Calculated properties

| crystal | symmetry | case | functional | remark | result |
|---|---|---|---|---|---|
| elemental silicon | - | oxygen interstitial neighboring tellurium on a lattice site (O$_\text{i}$–Te$_\text{Si}$), charge +1, spin 1/2, about Cs symmetry, nucleus: Si with 4 Si at 2.35 to 2.36 Å, 3.63 Å from the atom with the most spin, mean of 2 alike | hybrid DFT (HSE06) | probably depends on the cell's size | net spin on the atom (in its Voronoi cell) 0.012 electrons; net s spin on the atom (in its PAW sphere) 0.002 electrons; net p spin on the atom (in its PAW sphere) 0.001 electrons; net d spin on the atom (in its PAW sphere) 0.001 electrons |
| calcium difluoride | Fm$\bar{3}$m | substitutional yttrium impurity at the calcium site (Y$_\text{Ca}$), spin state with total moment 1 μB for defect charge 0 and 0 μB for defect charge -1, metastable form of the defect at charge -1 | DFT (r2SCAN) | one charge is never the lowest (negative U); one charge would lose its carrier to a band; from an extrapolated curve; such values missed their lab check | relaxation energy (charge -1, from the geometry of charge 0) 1.05 eV; Huang Rhys factor (charge -1, from the geometry of charge 0) 25 |
| aqueous hydrolysis of the Si-N bond of Si(OSiH$_3$)$_2$(NH$_2$)-NHSiH$_3$ (SiON cluster model) assisted by NH$_3$ | - | with 3 extra explicit water molecules and 1 M etchant, via an associative route | ωB97M-V/C-PCM//B3LYP-D4 | this method missed its lab check; the change with temperature is unreliable; probably overstates the barrier, as another protonated group would leave first; ωB97M-V's Si-N barriers are far below those from measured etch rates | log10 of the Eyring rate per bond in s⁻¹ (80 °C, 1 mol/L of etchant) 1.8 |
| one O atom on free-standing monolayer h-BN with a four-atom hole (one N and its three neighbours) whose 6 rim atoms are replaced by O | - | - | r²SCAN+rVV10 | not checked against measurements; roughly relaxed, and needn't be a minimum or a saddle | energy relative to the free atom (held at the neck of the widest channel) -0.19 eV |
| GaAlSb2 | P-4m2 | S on Sb's site, an ordered alloy, in the growth that favours it most, with chemical potentials relative to the elements of -2.06 eV for S and -0.41 eV for Sb | r²SCAN+rVV10 with HSE06 band edges + a hydrogenic model with r²SCAN's band mass | not checked against measurements | formation energy with Fermi level at valence band top (charge 0) 1.73 eV |
| lone W adatom on an Ag-doped W(110) surface (1/4 of top-layer sites substituted) | - | - | r²SCAN+rVV10 | not checked against measurements; the added element's arrangement is assumed | barrier for exchange with a surface atom 1.894 eV |
| pristine AlN(10$\bar{1}$0) | - | etch step CF3I(g) → CF2 (on 1 Al) + F (on 1 Al) + I (on 1 Al), where the CF2 is held only through its F, with no bond from its C to the surface (CF3I breaking its C-I bond), 0.93 nm² surface cell | r²SCAN+rVV10 | - | highest occupied level of the slab (before the step, relative to vacuum) -5.84 eV; lowest unoccupied level of the slab (before the step, relative to vacuum) -2.73 eV; change in the cell's outward dipole (at the transition state, from the surface before the step) 0.12 e Å |
| single Ru adatom at an A step (with a square microfacet) of Hf(0001) | - | - | transition-state theory on r²SCAN+rVV10 with PBEsol's prefactor | this method missed its lab check on barriers; the slab's magnetism may be an artefact; the prefactor is assumed, and may be tenfold off | rate per path of descending the step by a hop (25 °C) 390 s⁻¹; rate per path of descending the step by a hop (100 °C) 38000 s⁻¹; rate per path of descending the step by a hop (250 °C) 7.1e+06 s⁻¹; rate per path of descending the step by a hop (400 °C) 1.3e+08 s⁻¹ |